Computed values

reconstructed bare monoclinic HfO<sub>2</sub>(001) with O then replaced by 2 F at 11.4 per nm², recoil ejection of HfF4 from the surface, HfF<sub>4</sub> with its bridging ligands kicked collectively along the outward normal, 2 Hf–O + 1 Hf–F + 4 F–Hf bonds to the surface, Hf depth 1.22 Å below the top atom, cell area 1.06 nm², 0 K by r2SCAN meta-GGA (remark: not checked against measurements) => energy cost of removing a neutral HfF<sub>4</sub> group with both fragment and surface held rigid 13.43 eV